Computed values

Crystal  Case  Theory  Fragment spin population of reactant 1
TaI5···GeH3 pre-reaction complex for gas-phase abstraction leading to TaI4 + GeH3I  calculated as a doublet  ωB97X-D3(BJ)  0.13
transition state for the gas-phase protolysis reaction RhF6 + CH3SH → Rh(CH3S)F5 + HF  quartet path, step 2 of 2  ωB97X-D3(BJ)  1.54